First-principles data

- AgNiF3 [R-3], start: HSE06: spin-polarised G0W0 from HSE06 energy of the lowest unoccupied d state relative to the CBM (G0W0 on HSE06) 2.18 eV
- Ni2ScRuO6 [R3], start: HSE06: spin-polarised G0W0 from HSE06 energy of the lowest unoccupied d state relative to the CBM (G0W0 on HSE06) 0.00 eV
- ZnMn2OF4 [Imm2], start: HSE06: spin-polarised G0W0 from HSE06 energy of the lowest unoccupied d state relative to the CBM (G0W0 on HSE06) 3.01 eV
- Cr(OH)2 [C2/m], start: HSE06: spin-polarised G0W0 from HSE06 energy of the lowest unoccupied d state relative to the CBM (G0W0 on HSE06) 1.44 eV